According to r2SCAN+rVV10, a single Si adatom on Au(111) has a shortest distance to an Au atom at the transition state of the lowest-barrier hop of 2.34 angstrom, a transition-state height above the clean surface's topmost atom, for the lowest-barrier hop of 1.61 angstrom, a Bader partial charge at the lowest-barrier hop's transition state of 0.94 e and a magnitude of the adatom's Hirshfeld magnetic moment (spin only) at the easiest hop's transition state of 0.00 μB.